SrDyCuSe3 in Pnma was studied in HSE06 with spin-orbit coupling where it matters, at 300 K (remark: without spin-orbit coupling), where its density of states effective mass of holes calculated with the HSE06 hybrid functional equals 1.33 m₀.

Within HSE06 with spin-orbit coupling where it matters, at 300 K, AcPtI in P-3m1 is found to have a density of states effective mass of holes calculated with the HSE06 hybrid functional of 7.40 m₀.

ZnBe2Te3 in Cc was studied in HSE06 with spin-orbit coupling where it matters, at 300 K, where its density of states effective mass of holes calculated with the HSE06 hybrid functional equals 0.62 m₀.

Within HSE06 with spin-orbit coupling where it matters, at 300 K, In2GeTe4 in I-4 is found to have a density of states effective mass of holes calculated with the HSE06 hybrid functional of 1.65 m₀.

tetragonal Cd2GeSiAs4 in I-4, No. 82 was studied in HSE06 with spin-orbit coupling where it matters, at 300 K, where its density of states effective mass of holes calculated with the HSE06 hybrid functional equals 0.29 m₀.

Within HSE06 with spin-orbit coupling where it matters, at 300 K, Ag2MgSnTe4 in I-42m is found to have a density of states effective mass of holes calculated with the HSE06 hybrid functional of 0.41 m₀.

Within HSE06 with spin-orbit coupling where it matters, at 300 K, orthorhombic Ca2CdP2 in Cmc2_1, No. 36 is found to have a density of states effective mass of holes calculated with the HSE06 hybrid functional of 0.62 m₀.

Within HSE06 with spin-orbit coupling where it matters, at 300 K, tetragonal CuGa2AsS2 in I-4m2, No. 119 is found to have a density of states effective mass of holes calculated with the HSE06 hybrid functional of 0.77 m₀.

cubic In3AlSb4 in P-43m, No. 215 was studied in HSE06 with spin-orbit coupling where it matters, at 300 K, where its density of states effective mass of holes calculated with the HSE06 hybrid functional equals 0.55 m₀.

Within HSE06 with spin-orbit coupling where it matters, at 300 K, orthorhombic SrCu2GeSe4 in Ama2, No. 40 is found to have a density of states effective mass of holes calculated with the HSE06 hybrid functional of 1.63 m₀.

Within HSE06 with spin-orbit coupling where it matters, at 300 K, chalcopyrite ZnSiAs2 in I-42d is found to have a density of states effective mass of holes calculated with the HSE06 hybrid functional of 0.33 m₀.

Within HSE06 with spin-orbit coupling where it matters, at 300 K, orthorhombic HgZn2Te2S in Cmc2_1, No. 36 is found to have a density of states effective mass of holes calculated with the HSE06 hybrid functional of 0.41 m₀.

SrPrCuSe3 in Pnma was studied in HSE06 with spin-orbit coupling where it matters, at 300 K (remark: without spin-orbit coupling), where its density of states effective mass of holes calculated with the HSE06 hybrid functional equals 1.90 m₀.

Within HSE06 with spin-orbit coupling where it matters, at 300 K, monoclinic AgMgGaSe3 in Cm, No. 8 is found to have a density of states effective mass of holes calculated with the HSE06 hybrid functional of 1.95 m₀.

monoclinic Cd2Ge2As3P in C2, No. 5 was studied in HSE06 with spin-orbit coupling where it matters, at 300 K, where its density of states effective mass of holes calculated with the HSE06 hybrid functional equals 0.25 m₀.

Within HSE06 with spin-orbit coupling where it matters, at 300 K, chalcopyrite-type ZnSiP2 is found to have a density of states effective mass of holes calculated with the HSE06 hybrid functional of 0.50 m₀.

monoclinic Ag3ZnF6 in P2_1/c, No. 14 was studied in HSE06 with spin-orbit coupling where it matters, at 300 K (remark: without spin-orbit coupling), where its density of states effective mass of holes calculated with the HSE06 hybrid functional equals 19.60 m₀.

tetragonal MgCdSn2P4 in I-4, No. 82 (carriers: holes) was studied in HSE06 with spin-orbit coupling where it matters, at 300 K, where its density of states effective mass of holes calculated with the HSE06 hybrid functional equals 0.68 m₀.

AgCu3Ga4Se8 in P1 was studied in HSE06 with spin-orbit coupling where it matters, at 300 K, where its density of states effective mass of holes calculated with the HSE06 hybrid functional equals 0.56 m₀.

defect chalcopyrite CdIn2Se4 in I-4 was studied in HSE06 with spin-orbit coupling where it matters, at 300 K, where its density of states effective mass of holes calculated with the HSE06 hybrid functional equals 0.61 m₀.

tetragonal HoAgTe2 in P-42_1m, No. 113 was studied in HSE06 with spin-orbit coupling where it matters, at 300 K (remark: without spin-orbit coupling), where its density of states effective mass of holes calculated with the HSE06 hybrid functional equals 0.39 m₀.

Within HSE06 with spin-orbit coupling where it matters, at 300 K, γ-In2Se3 in P61 is found to have a density of states effective mass of holes calculated with the HSE06 hybrid functional of 1.40 m₀.

layered hexagonal MgMoN2 was studied in HSE06 with spin-orbit coupling where it matters, at 300 K, where its density of states effective mass of holes calculated with the HSE06 hybrid functional equals 0.47 m₀.

monoclinic ZnGeSbAs in Cc, No. 9 was studied in HSE06 with spin-orbit coupling where it matters, at 300 K, where its density of states effective mass of holes calculated with the HSE06 hybrid functional equals 0.24 m₀.